Calculations on KRb3Na2Ir2Br12 (Cm) with GGA-PBEsol yield an average distance from Rb to its 9 nearest neighbors of 3.599 Å and an average distance from K to its 9 nearest neighbors of 3.547 Å.